compound, case, method, remark, result
non-crystalline In–Ga–Zn oxide with [In]:[Ga]:[Zn] = 1:3:6, "O atom (bonded to 2 In and 1 Zn; 3.17 Å from the defect) at an O vacancy (charge +2; the missing O was bonded to 1 Ga and 3 Zn; nearest metals Zn at 2.2 Å, Ga at 2.5 Å, Zn at 2.6 Å, Zn at 2.7 Å and Zn at 3.4 Å)", DFT (r2SCAN), "not checked against measurements; a learned potential made the glass; without the cell's charged background, about 0.2 eV higher per unit of positive charge; with the core hole its sign may differ", initial-state O 1s binding-energy shift (relative to its element's mean in the defect-free film) 0.22 eV; initial-state O 1s binding-energy shift (relative to the same atom without the defect) 0.43 eV
OH-terminated amorphous Al2O3 (7.2 OH nm⁻²), "surface O atom (bonded to 2 Al; accepting an H bond from N; 2.4 Å below the adsorbate-free surface's top heavy atom) beside reacted Mo(NMe2)4 (turned into C8H25MoN4 (with H from the slab, on O)), coverage 0.90 × 10¹⁴ cm⁻²", r²SCAN+rVV10, "one small patch, and a learned potential made the glass; the surface is metastable, as it has a lower form; other products may be lower", shortest bond length O-Al 1.74 Å; longest bond length O-Al 1.79 Å; hydrogen-bond length from H to its acceptor (accepted from N) 1.77 Å
pristine TiN(100), "reaction MoF6 → MoF6* (between the inhibitors) at a full inhibitor layer of aniline (bound by aniline → C6H6N* + ½ H2; 4.5 per nm²), less one molecule per cell,, 1.78 nm² supercell, gas pressure 10 Pa", transition-state theory on r²SCAN+rVV10, "not checked against measurements; from a constrained structure, not a true saddle; the adsorbed precursor is ionized, so this holds only at about one per cell; the top may be a constrained point on the way into the layer; with estimated vibrations", log10 of the prefactor of the reaction from the adsorbed state in s⁻¹ (400 °C) 12.2; log10 of the rate constant of the reaction from the adsorbed state in s⁻¹ (400 °C) 11.6
the reactant complex of the gas-phase ligand exchange MoOCl3 + SiH2I2 → MoOCl2I + SiH2ClI, doublet, PBE0-D3(BJ)//ωB97X-D3(BJ), not checked against measurements, enthalpy at 298 K relative to the separated reactants -37.8 kJ/mol